First-principles data

According to r2SCAN, an In atom (bonded to 5 O; 3.35 Å from the defect) at an O vacancy (charge +2; the missing O was bonded to 1 In, 1 Ga and 1 Zn; nearest metals Ga at 2.1 Å, In at 2.5 Å, Zn at 2.5 Å, In at 3.3 Å and Ga at 3.4 Å) in low-density a-InGaZnO4 (ρ = 4.75 g/cm³) (remark: not checked against measurements; a learned potential made the glass; without the cell's charged background, about 0.2 eV higher per unit of positive charge; with the core hole its sign may differ) has an In 1s binding energy shift without final-state effects, relative to the In average in the defect-free film of 0.34 eV and an In 1s binding energy shift without final-state effects, relative to the same atom in the absence of the defect of 0.30 eV.